Computed values

rigid-ion Morse (force field) predicts that TiZr3O8 (C222) ((100) biaxial strain, ε = -1.5%) has a volume per atom of 13.4 A^3/atom.